Calculated properties

1. monoclinic Bi3ZrNbO9 (space group P2_1): r²SCAN shifted to the HSE06 gap + spin-orbit coupling n_∞ 2.33, clamped-ion dielectric permittivity ε(∞) 5.44, 589 nm refractive index 2.42, double refraction at long wavelengths 0.052, birefringence at 589 nm 0.060, ν_d 20
2. orthorhombic LaMgInTe3 (space group Cmcm): r²SCAN+rVV10 shifted to the HSE06 gap n_∞ 2.92, clamped-ion dielectric permittivity ε(∞) 8.51, 589 nm refractive index 3.47, double refraction at long wavelengths 0.164, birefringence at 589 nm 0.261, photon energy at which the direct absorption coefficient reaches 1 μm⁻¹ 2.27 eV